DFT results

Compound; Space group; Case; Method; Remark; Result
c-[CCH2CH2CHCCH2CHCH]* + O* → c-[CCH2CHCHCCH2CHCH]* + OH* on Rh(100); -; -; r2SCAN+rVV10//rev-vdW-DF2; the same calculation in rev-vdW-DF2 missed its lab check; activation energy Ea (reference: reactants adsorbed separately) 1.26 eV
HfN; Fm-3m; free-standing 0.9 nm thick (100) film, 4 atomic layers, 300 K, current along [001]; PBEsol + non-self-consistent spin-orbit coupling on rescaled r2SCAN geometries; not checked against measurements; "ballistic conductance per unit width at E − EF = -0.2 eV 9.49 G₀/nm; ballistic conductance per unit width at E − EF = -0.1 eV 10.3 G₀/nm; ballistic conductance per unit width at E − EF = +0.1 eV 11.5 G₀/nm; ballistic conductance per unit width at E − EF = +0.2 eV 12.5 G₀/nm"
reaction Ir(EtCp)(chd)* → Ir(chd)* + (EtCp)* on Ir(211) precovered with 7.7 NH per nm²; -; 1.82 nm² cell, chd: 1,3-cyclohexadiene; harmonic transition-state theory on optB88-vdW//rev-vdW-DF2; "the same calculation in rev-vdW-DF2 missed its lab check on clean surfaces' barriers; may be too fast, as any rise to the separated fragments isn't counted"; log₁₀ of the reaction probability per gas-surface collision at 300 °C, without blocking by the layer 0.0
gaseous BH(tBu)2; -; name: bis(tert-butyl)borane; ωB97M-V//ωB97X-D3(BJ); -; positive-ion energy change on relaxing from the neutral's geometry -0.70 eV